Calculated properties

[PBE+D3(BJ)] monoclinic ordered W0.5Mo0.5S1.25Se0.75 (Pm): average volume per atom = 18 Å³/atom
[r²SCAN] Ag3CuIn8 (C222), -0.8% uniaxial strain along [100]: lattice parameter a = 5.540 angstrom, cell length b = 9.558 angstrom, unit-cell parameter c = 9.811 angstrom, ρ = 8.347 g/cc, avg. NN distance rNN = 2.854 angstrom, shortest Cu nearest-neighbour distance = 2.770 angstrom
[GGA-PBEsol] orthorhombic InAlAsBi (Pmm2), [010]–[001] shear strain: +3.6%: total energy per atom referenced to zero strain = 3.420 meV per atom, shear stress τ = 1.035 GPa
[rigid-ion Morse (force field)] tetragonal Ba2TiSnO6 (P4/mmm): lowest Γ-point phonon frequency excluding acoustic modes (imaginary reported as negative) = 108.4 cm-1